First-principles data

When a defect pair of La incorporated on the Hf sublattice and S incorporated on the O sublattice in monoclinic hafnium(IV) oxide (charge -1, on the O site with 3 Hf at 2.04 to 2.14 Å, atom: Hf with 6 O at 2.06 to 2.23 Å and 1 S at 2.42 Å, 2.4 Å from the defect) is calculated with r2SCAN ΔSCF (remark: such values missed their lab check, which had only other elements; the frozen core may make Hf's shifts 10 to 20% too large), the Hf 4f core-level shift (CLS) referenced to the ideal bulk crystal is -0.48 eV, the initial-state component of the hafnium 4f XPS chemical shift, referenced to the defect-free host is -0.30 eV and the ΔE_B(Hf 4f) due to final-state effects (vs. the pristine host) is -0.18 eV.

When a Hf atom (bonded to 6 O at 2.00 to 2.36 Å and 1 N at 2.64 Å; 2.5 Å from the defect's centre; 2.8 Å into the monoclinic HfO2(010) from the electrode's outer plane) at an O vacancy (4.4 Å into the monoclinic HfO2(010) from the electrode's outer plane) in a stack of m-HfO₂(010) with TiN(001) top and bottom electrodes is calculated with PBEsol ΔSCF on r2SCAN geometries (remark: atoms' shifts narrowly missed their lab check; one small model of the interface; the stack has a lower, rebuilt form; without the defect, a final state screened by an electron from the metal, up to 1 eV under the poorly screened one; the frozen core made Hf's shifts 21% too large in test molecules), the Hf 4f core-level shift (CLS) referenced to the same atom in the defect-free cell is -0.39 eV, the initial-state contribution to the Hf 4f core-level shift relative to the same atom without the defect is -0.30 eV and the final-state contribution to the Hf 4f core-level shift relative to the same atom without the defect is -0.09 eV.

We ran HSE06 ΔSCF on r2SCAN geometries on a defect pair of Hf incorporated on the Si sublattice and Mg incorporated on the Si sublattice in beta-trisilicon tetranitride in No. 176 (charge 0, atom: Hf with 5 N at 1.87 to 2.86 Å, part of the defect) (remark: such values missed their lab check, which had only other elements; the frozen core may make Hf's shifts 10 to 20% too large) and found that its ΔE_B(Hf 4f) relative to Hf_Si (q = 0) is -0.21 eV.

We ran PBEsol ΔSCF on HSE06 geometries on a Hf atom (bonded to 5 O at 2.09 to 2.49 Å and 2 N at 2.18 to 2.19 Å; 0.1 Å into the amorphous SiO2 from the SiO2/HfO2 interface nearest the channel's upper face) in a stack of HfO2/nitrided SiO2 on Si(001) (remark: atoms' shifts narrowly missed their lab check; one small model of the interface; a final state kept from drawing electrons into an empty level; the frozen core made Hf's shifts 21% too large in test molecules; includes this model's interface dipole) and found that its ΔE_B(Hf 4f) referenced to the average line position inside the a-HfO₂ layer is 0.39 eV, its initial-state (IS) term of the Hf 4f core-level shift (CLS) with the mean line inside the amorphous HfO₂ taken as zero is 0.34 eV and its Hf 4f binding-energy shift due to final-state effects (reference: average line inside the amorphous HfO₂ film) is 0.05 eV.

When a Hf atom (bonded to 5 O at 2.01 to 2.17 Å and 1 Hf at 3.46 Å; 2.0 Å from the defect's centre; 6.7 Å into the amorphous HfO2 from the interface) at an O vacancy (charge 0; 6.6 Å into the amorphous HfO2 from the interface) in a stack of HfO₂-on-silicon system with (001) substrate orientation is calculated with PBEsol ΔSCF on HSE06 geometries (remark: atoms' shifts narrowly missed their lab check; one small model of the interface; a final state kept from drawing electrons into an empty level; the frozen core made Hf's shifts 21% too large in test molecules), the Hf 4f CLS vs. mean BE inside defect-free a-HfO₂ is -0.35 eV, the initial-state component of the Hf 4f binding-energy shift, referenced to the average peak position inside the pristine a-HfO₂ is -0.11 eV and the final-state term in ΔE_B(Hf 4f), taking the interior mean of the defect-free amorphous HfO₂ as zero is -0.24 eV.

When a defect pair of Ta incorporated on the Hf sublattice and interstitial H in ordered Hf₀.₅Zr₀.₅O₂ in No. 7 (polar orthorhombic phase, Hf and Zr in alternate (001) planes, charge -2, atom: Hf with 7 O at 2.07 to 2.33 Å and 1 H at 2.11 Å, 2.1 Å from the defect) is calculated with HSE06 ΔSCF on r2SCAN geometries (remark: such values missed their lab check, which had only other elements; the frozen core may make Hf's shifts 10 to 20% too large), the Hf 4f core-level shift (CLS) referenced to the ideal bulk crystal is -0.69 eV.

When a Hf atom (bonded to 6 O at 2.05 to 2.25 Å; 2.2 Å from the defect's centre; 4.1 Å into the monoclinic HfO2 from the interface) at an O vacancy (charge +1; spin moment 1 μB; 5.9 Å into the monoclinic HfO2 from the interface) in a stack of interface model of monoclinic HfO₂(001) on a-SiO₂ is calculated with PBEsol ΔSCF on HSE06 geometries (remark: atoms' shifts narrowly missed their lab check; one small model of the interface; the mean of any spin-split line; includes a move of the unpaired electrons, which photoemission may not show; the frozen core made Hf's shifts 21% too large in test molecules), the Hf 4f core-level shift (CLS) referenced to the same atom in the defect-free cell is -0.16 eV.

We ran r2SCAN ΔSCF on a Hf atom (bonded to 6 O at 2.05 to 2.40 Å and 1 N at 2.09 Å; 2.1 Å from the defect's centre; 2.8 Å into the orthorhombic Hf0.5Zr0.5O2 from the electrode's outer plane that the polarization points towards) at an O vacancy (1.5 Å outside the electrode's outer plane that the polarization points towards) in a stack of TiN(111)/o-Hf₀.₅Zr₀.₅O₂/TiN(111) capacitor with 5.6 excess O atoms/nm² (remark: atoms' shifts narrowly missed their lab check; one small model of the interface; the oxide has a head-to-head domain wall; includes a wider rearrangement of the stack; atoms move off their sites; without the defect, a final state screened by an electron from the metal, up to 1 eV under the poorly screened one; a final state screened by an electron from the metal, up to 1 eV under the poorly screened one; the frozen core made Hf's shifts 21% too large in test molecules) and found that its Hf 4f core-level shift (CLS) referenced to the same atom in the defect-free cell is -0.52 eV.

We ran HSE06 ΔSCF on HSE06+D3(BJ) geometries on a Hf atom (bonded to 6 O at 2.04 to 2.29 Å; 3.4 Å from the defect's centre; 5.1 Å into the amorphous HfO2 from the interface) at interstitial H (charge +1; 6.7 Å into the amorphous HfO2 from the interface) in a stack of amorphous HfO₂ film on a monolayer of WSe₂ (remark: atoms' shifts narrowly missed their lab check; one small model of the interface; includes a wider rearrangement of the stack; the frozen core made Hf's shifts 21% too large in test molecules) and found that its Hf 4f core-level shift (CLS) referenced to the same atom in the defect-free cell is 0.15 eV.

We ran r2SCAN ΔSCF on HSE06 geometries on a Hf atom (bonded to 6 O at 2.01 to 2.28 Å; 2.1 Å from the defect's centre; 3.8 Å into the amorphous HfO2 from the interface) at an O vacancy (charge 0; 3.1 Å into the amorphous HfO2 from the interface) in a stack of amorphous HfO₂ film on amorphous InGaZn₄O₇ (remark: atoms' shifts narrowly missed their lab check; one small model of the interface; includes a wider rearrangement of the stack; the frozen core made Hf's shifts 21% too large in test molecules) and found that its Hf 4f CLS vs. mean BE inside defect-free a-HfO₂ is -0.22 eV.

We ran HSE06 ΔSCF on a Hf atom (bonded to 6 O at 1.93 to 2.57 Å; 4.6 Å from the defect's centre; 1.4 Å into the orthorhombic Hf0.5Zr0.5O2 from the interface) at an O vacancy with added H (charge +3; 1.4 Å into the amorphous SiO2 from the interface) in a stack of interface model of orthorhombic Hf₀.₅Zr₀.₅O₂(100) on a-SiO₂ (remark: atoms' shifts narrowly missed their lab check; one small model of the interface; the alloy is an ordered stand-in; includes a wider rearrangement of the stack; atoms move off their sites; the passivant doesn't stay bonded at the defect; the frozen core made Hf's shifts 21% too large in test molecules) and found that its Hf 4f core-level shift (CLS) referenced to the same atom in the defect-free cell is 0.49 eV.

When a Hf atom (bonded to 5 O at 2.03 to 2.76 Å; 1.8 Å from the defect's centre; 0.5 Å into the amorphous HfO2 from the interface) at an O vacancy (charge -2; 0.5 Å into the amorphous HfO2 from the interface) in a stack of amorphous HfO2 on amorphous Al2O3 is calculated with r2SCAN ΔSCF on HSE06 geometries (remark: atoms' shifts narrowly missed their lab check; one small model of the interface; includes a wider rearrangement of the stack; the frozen core made Hf's shifts 21% too large in test molecules), the Hf 4f core-level shift (CLS) referenced to the same atom in the defect-free cell is -1.63 eV.